When Ti4Ta2NbVSi8 (Cmmm) is calculated with PW91, the DOS within ~0.4 eV of EF is 0.559 states/eV per atom.
When the (010) surface plane of NaNO₂ (Imm2, #44) (13.5 Å film) is calculated with MS2, the CBM depth below vacuum is 4.21 eV.
When a 2D sheet of bismuth sulfide (Bi₂S₃) (R-3m, #166) (3 layers) is calculated with LDA, the CBM depth below vacuum is 5.66 eV.
When a thin (101)-oriented layer of barium zinc arsenide (BaZn₂As₂) (about 8 Å thick (on the ordered crystal's own axes), with P for the outermost As) is calculated with PBE, the CBM depth below vacuum is 3.72 eV.
We ran optB88-vdW on a bismuth atom occupying a selenium lattice site (next to 3 Mo) in TaMoS₂Se₂ (P3m1, #156) (1 in 8) (remark: doubtful: it includes the strain energy of another functional's geometry) and found that its substitutional energy is 2.10 eV.
When chromium tantalum oxide (CrTaO₄) (I4₁md, #109) is calculated with HSE06, the net spin moment is 0.50 μB per atom.
We ran LDA on Pb5S4Se (I4/mmm) and found that its Voigt–Reuss–Hill shear modulus is 33.13 GPa, its E_VRH is 84.55 GPa, its c11 is 105.0 GPa, its c12 is 68.31 GPa, its c13 is 15.10 GPa and its c33 is 159.3 GPa.
When a 2D sheet of Td-WTe₂ (2 layers) is calculated with r2SCAN+D3(BJ), the cleavage energy is 0.43 J/m².